First-principles data

crystal, space group, case, functional, remark, result
NbCu2Zn3, P4/mmm, "Li substituting for Zn (14-fold site), 1 in 12", r2SCAN, doubtful, substitution energy E_sub 0.1 eV
rhombohedral La4AgZn2Al, R-3m, -, PET-MAD-S 1.6 (machine-learned potential), -, G_Hill 13.90 GPa; E_VRH 38.03 GPa; elastic constant C11 71.60 GPa; elastic constant C12 38.95 GPa; elastic constant C13 32.69 GPa; elastic constant C33 79.80 GPa
rhombohedral Ni2TeSe3, R-3m, "freestanding sheet, 1-layer slab", optPBE-vdW, doubtful, density of states within about 0.2 eV of the Fermi energy 0.570 states/eV per atom
orthorhombic GdPd2SiGe, Cmcm, -, HSE06, -, magnetic moment 1.4 μB per atom
(0 1 0)-oriented monoclinic Cd2Zn3Se2Te3 surface, Cm, film 6.4 angstroms in thickness, PBEsol, -, VBM depth below vacuum 5.4 eV
SnSi3C2Ge2, P3m1, "neutral Sn vacancy (site 2 of 2), 48-atom cell, from the pure elements", mBEEF, doubtful: it includes the strain energy of another functional's geometry, E_f 1.6 eV
triclinic Si7Ge2Sn5, P1, "Vac_Sn⁰ (site 1 of 5), 42 atoms per supercell, pure elements as reference", PBEsol, doubtful, E_f 1.4 eV
rhombohedral Cd7S4Se3, R3m, "Vac_Cd⁰ (site 3 of 7), calculated in a cell of 42 atoms", GAM, -, computed largest gap near E_F 0.984 eV; computed HOMO-LUMO gap 0.000 eV
orthorhombic NbVO5, Pnma, "S_O (site 4 of 4), substituted fraction x = 1/20", HSE06, -, computed largest gap near E_F 2.277 eV; computed HOMO-LUMO gap 2.277 eV
cubic Co2GaGe, Fm-3m, "Vac_Ge⁰, 32 atoms per supercell, pure elements as reference", r2SCAN, doubtful, E_f 1.2 eV
In2Ga2AlN5, Cm, "neutral N interstitial, 30-atom cell, from the pure elements", MACE-MPA-0 (machine-learned potential), -, E_f 2.9 eV
monoclinic Sr3Au2Sn2, C2/m, -, PBEsol, without LO-TO splitting, top zone-centre optical mode 156 cm⁻¹
rhombohedral La2Pd6B, R-3m, "Al_B, substituted fraction x = 1/4", HSE06, -, density of states within about 0.4 eV of the Fermi energy 0.242 states/eV per atom
(0 0 1)-oriented orthorhombic BaPdZn2 surface, Cmcm, film 7.6 angstroms in thickness, r2SCAN, -, density of states within about 0.2 eV of the Fermi energy 0.425 states/eV per atom
orthorhombic Ga3AlP2As2, Amm2, "Sb_As, substituted fraction x = 1/8", HSE06, -, substitution energy E_sub 0.9 eV
orthorhombic HfTi3Ga2, Pmc21, "Ti_Ga⁰ (next to 1 Hf and 8 Ti), 24 atoms per supercell, pure elements as reference", LDA, doubtful: it includes the strain energy of another functional's geometry, E_f 1.7 eV
monoclinic Bi4Se4TeS, C2/m, -, rev-vdW-DF2, -, E_form -0.3 eV/atom
orthorhombic Ba3Pd3GaSi2Ge6, Fmm2, -, BEEF-vdW, doubtful: it includes the strain energy of another functional's geometry, mixing enthalpy with respect to I4mm BaPdSiGe2 and I4mm BaPdGaGe2 -4.407 meV/atom
(1 0 0)-oriented monoclinic LaZrTe3 surface, C2/m, film 12.6 angstroms in thickness, r2SCAN+SOC, doubtful: it includes the strain energy of another functional's geometry, surface formation energy 0.3 J/m2
tetragonal Mg2PbSiP4, I-4, -, PBEsol, doubtful, static k value 14
monoclinic MgHg2S3, Cm, -, B3PW91, -, computed band-gap energy 1.7 eV
YNiZn3, P21/m, "(001) surface, 13.0 Å film", vdW-DF, -, density of states within about 0.2 eV of the Fermi energy 0.657 states/eV per atom
cubic Cs3TeO4F, P-43m, -, evGW0@PBEsol, -, computed band-gap energy 6.7 eV
(11-20)-oriented hexagonal Ta2MoCrN4 surface, P-6m2, film 4.2 angstroms in thickness, HSE06, -, work function 3.6 eV